Compound & Symmetry & Case & Theory & Remark & Result & experiment \\
\hline
tetragonal CoCuSn4(101) & P4/mmm & 10.8-Å-thick slab & PBEsol & - & electron work function 4.29 eV & - \\
trigonal SrIrCoO6(11-20) & P312 & 5.1-Å-thick slab & HSE06 & - & valence band maximum below the vacuum level 7.28 eV & - \\
monoclinic BaSrIn4O8 & Pm & - & GW (G0W0@HSE06) & - & absorption edge at α = 10 μm⁻¹ 5.006 eV; R(589 nm) 9.318 %; refractive index at a wavelength of 589 nm 1.879; Im(ñ) at 589 nm 0.000; refractive index at a wavelength of 193 nm 2.183; Im(ñ) at 193 nm 0.384 & - \\
Rh5Cu & C2/m & (100) surface, 11.9 Å film & r2SCAN & - & electron work function 4.39 eV & - \\
trigonal Ni2Cu7 & P-31m & neutral Cu vacancy (V(Cu)) (next to 10 Cu and 2 Ni), 27-atom simulation cell & r2SCAN & - & mean outward relaxation of the nearest neighbours around the defect -0.023 angstrom; largest displacement magnitude among host-lattice atoms 0.039 angstrom & - \\
orthorhombic ScPdSi(001) & Pnma & 3.7-Å-thick slab & PBEsol & - & density of electronic states g(E) within roughly 0.2 eV on either side of the Fermi level 0.710 states/eV per atom & - \\
Ga2In6Sb5PAs2 & Cm & - & OFR2 & doubtful: it includes the strain energy of another functional's geometry & formation enthalpy -0.19 eV atom⁻¹ & - \\
trigonal AuCu2Sn3(10-10) & P-3m1 & 7.3-Å-thick slab & r2SCAN & - & surface energy 0.81 J m⁻² & - \\
cubic AlSb & F-43m & Al-site B (B(Al)), 1 of 27 replaced & PBEsol & - & calculated largest energy gap near the Fermi level 0.718 eV; calculated highest occupied to lowest unoccupied eigenvalue gap 0.718 eV & undoped AlSb (F-43m): band gap = 1.63 eV (300 K) \\
orthorhombic Ca2Pd3Pt3Al4 & Cmmm & - & PBEsol & - & arithmetic mean of the Voigt and Reuss shear moduli 67.67 GPa; Young's modulus E in the Hill approximation 173.5 GPa; maximum phonon frequency at Γ (simulation cell) 416.6 cm^-1; Poisson's ratio (Voigt–Reuss–Hill average) 0.282; polycrystalline longitudinal sound velocity 5.066 km/s; isotropic aggregate V_S 2.792 km/s & - \\
RuAl3 & P42/mnm & (100) surface, 9.7 Å film & HSE06 & - & calculated electronic band gap 0.00 eV & - \\
tetragonal La2Rh4AlGe3 & P-4m2 & neutral Al vacancy (V(Al)), pure-element reservoirs, 40-atom supercell & PBEsol & - & formation energy E_f 1.78 eV & - \\